Q: What does PW91 give for Cd2HgZn2Se3S2 (Cm, monoclinic) (remark: doubtful: it includes the strain energy of another functional's geometry)?
A: The ΔE_mix vs. Cm Cd2HgZn2S5 and Cm Cd2HgZn2Se5 is -0.285 meV/atom.